Calculated properties

crystal & space group & system & theory & remark & result \\
\hline
Sc2Ni2Si & Immm & - & r2SCAN+rVV10 & - & density of states within about 0.4 eV of the Fermi level 0.693 states/eV per atom \\
SnW$_2$S$_5$Te & Cm, no. 8 & - & vdW-DF-C09 & doubtful: the gap is so narrow that the bands may be inverted & mean electron effective mass 1.27 m_e \\
MnMg$_2$BaSe$_4$ & Cmcm, no. 63 & Kr$_\text{i}^{0}$ defect, 32 atoms per supercell & HSE06 & - & calculated widest gap near the Fermi level 2.416 eV; calculated gap between filled and empty levels 2.416 eV; net spin moment of the cell 0.000 μB; largest spin moment on one atom 4.406 μB \\
Pd$_{13}$Mo$_3$ & Amm2, no. 38 & Pd$_\text{Mo}^{0}$ defect (next to 1 Mo and 11 Pd), supercell of 32 atoms, under molybdenum-rich conditions & MS1 & doubtful: it includes the strain energy of another functional's geometry & formation energy 0.18 eV \\
Bi$_2$PbS$_4$ & R$\bar{3}$m, no. 166 & isolated sheet, 2L & rVV10 & - & electron affinity 5.51 eV \\
AlRbS$_2$ & C2, no. 5 & V$_\text{Rb}^{0}$ defect, 32-atom supercell, elemental reference states & MS-B86bl & doubtful: it includes the strain energy of another functional's geometry & formation energy 3.66 eV \\
Pt3Ag2 & - & (0001) film, about 12 Å thick & HSE06 & doubtful & work function 5.83 eV \\
CuCa$_4$ & Cc, no. 9 & Ag$_\text{Cu}$ defect, site fraction 1/6 & GGA-PBEsol & - & substitution energy -0.62 eV \\
Rh5Ni4 & I4/mmm & (001) surface, 5.5 Å film & PBEsol+DMFT & - & largest lasting moment of a d shell in the paramagnet 0.367 μB; largest instantaneous moment of a d shell 1.308 μB; mass enhancement of the quasiparticles 1.744 \\
Ag$_2$Au$_2$Sr & I4/mmm, no. 139 & Li$_\text{Ag}$ defect, site fraction 1/10 & r²SCAN & - & substitution energy -0.62 eV \\
Co3NiAl3 & R3m & (11-20) surface, 5.3 Å film & r²SCAN & doubtful & surface energy 1.65 J/m2 \\
Sn$_2$GaAu$_7$Sb$_2$ & I4/mmm, no. 139 & - & r²SCAN & - & lattice constant a 4.101 Å; lattice constant c 32.39 Å \\
PdPtS$_4$ & P2$_1$/c, no. 14 & V$_\text{S}^{0}$ defect (next to 2 Pt and 1 S), 24-atom supercell, elemental reference states & optB88-vdW & doubtful: it includes the strain energy of another functional's geometry & formation energy 2.74 eV \\
(110)-oriented RuV$_8$ surface & I4/mmm, no. 139 & 12.6 Å slab & WC & doubtful: it includes the strain energy of another functional's geometry & surface energy 3.12 J/m2 \\
InPd$_6$Zr & P4/mmm, no. 123 & - & r²SCAN & - & lattice constant a 4.004 Å; lattice constant c 7.980 Å; density 10.96 g/cm³; mean distance to the nearest neighbour 2.815 Å; mean distance from Zr to its 12 nearest neighbours 2.816 Å \\
Al$_3$Au$_2$RhZrHf$_2$ & Amm2, no. 38 & Hf$_\text{Al}^{0}$ defect (site 2 of 2), 36-atom supercell, elemental reference states & r²SCAN & - & formation energy 1.38 eV \\
chalcopyrite ZnSnP2 & I-42d & Pd substituting for Sn, 1 in 8 & HSE06 & doubtful: it includes the strain energy of another functional's geometry & substitution energy 1.86 eV \\
Cr2C & R-3m & - & MGGAC & - & density of states within about 0.2 eV of the Fermi level 0.807 states/eV per atom; mean Fermi velocity 3.204 10⁵ m/s \\
YK$_2$SbTe$_4$ & P2/m, no. 10 & Y$_\text{Sb}^{0}$ defect, 32-atom supercell, elemental reference states & HSE06 & doubtful: it includes the strain energy of another functional's geometry & formation energy -4.26 eV \\
CdCl2-type CdBr$_2$ & - & isolated sheet, 1-layer & r2SCAN+D3(BJ) & - & mean distance to the nearest neighbour 2.790 Å; height between the outermost atoms 3.154 Å; lattice constant a 3.987 Å \\
Co3Si & I4/mmm & (100) surface, 5.3 Å film & GGA-PBEsol & - & density of states within about 0.2 eV of the Fermi level 1.402 states/eV per atom; spin polarisation near the Fermi level -65.73 %; largest spin moment on one atom 1.752 μB \\
BiIrSc & F$\bar{4}$3m, no. 216 & Sc$_\text{Ir}^{0}$ defect, 24-atom supercell, elemental reference states & r²SCAN & - & formation energy 2.28 eV \\
(100)-oriented Cu$_2$GeS$_2$Te surface & Imm2, no. 44 & 5.9 Å slab & HSE06 & - & work function 5.73 eV \\
LuFrS$_2$ & - & slab model of the (11$\bar{2}$0) surface, ~8 Å thick, indexed on the ordered crystal's axes, outermost Fr replaced by Cs & GGA-PBEsol & - & mean distance to the nearest neighbour 2.792 Å; height between the outermost atoms 6.844 Å; distance from a replaced site to the nearest atom of the rest of the film 3.701 Å \\